Calculations on the reaction benzaldehyde → C7H6O* (in which the surface's Si-N bond parts) on a-Si3N4 with 4.3 NH2/nm² and 4.3 NH/nm² (1.16 nm² cell, gas at 10 Pa) with transition-state theory on r2SCAN+rVV10 (remark: this method missed its lab check on sticking probabilities; its edge-sharing tetrahedra may be unusually reactive; one patch of a glass that a learned potential made; the product can fall back, so it assumes a further step that takes 1 s; the slab has a lower form) yield a log10 of the net turnover frequency in s⁻¹ at 150 °C, neglecting competing reactions of -7.1, a log10 of the net turnover frequency in s⁻¹ at 250 °C, neglecting competing reactions of -6.1, a log10 of the net turnover frequency in s⁻¹ at 350 °C, neglecting competing reactions of -5.7 and a log10 of the net turnover frequency in s⁻¹ at 450 °C, neglecting competing reactions of -6.8. Calculations on the AlCl3⁻ + CO dissociation channel of gas-phase AlCl3(CO)⁻ with ωB97M-V//ωB97X-D3(BJ) (remark: not checked against measurements) yield a 0 K dissociation energy of 0.79 eV. Calculations on H_O (one H on an O site) in amorphous Ga2O3 (mean over sites) with HSE06 (relaxed in HSE06) (remark: a learned potential made the glass; not checked against measurements) yield a lowest Eb, metal-bound H → OH, single hop, charge +1 of 1.38 eV and a lowest barrier for a single H hop between metal atoms, charge state +1 of 1.64 eV. Calculations on wurtzite AlN with Gd on 16.7% of the cation sites ((0001) film at +2% biaxial strain, one quasi-random Al40Gd8N48 cell, lowest unconstrained path found for polarization reversal in 48 formula units) with HSE06 on r2SCAN+rVV10 geometries (remark: not checked against measurements) yield an energy barrier for polarization reversal of 56.6 meV per formula unit.